Calculated properties

Calculations on oxygen vacancy near the a-Al2O3/a-SiO2 interface (1.2 Å into the amorphous Al2O3 from interface 2, at a site bonded to 2 Al) with HSE06 hybrid DFT (remark: one site in one model; a metastable level; includes a wider rearrangement of the stack; not converged with the cell's size; a lower structure may be missing; this method missed its lab check) yield an E_t − E_v (+2/+1), a-Al2O3 of 3.08 eV, a conduction band minimum of amorphous Al2O3 minus the (+2/+1) charge transition level of 2.35 eV, an E_t − E_v (+2/+1), a-SiO2 of 3.57 eV and a conduction band minimum of amorphous SiO2 minus the (+2/+1) charge transition level of 3.91 eV.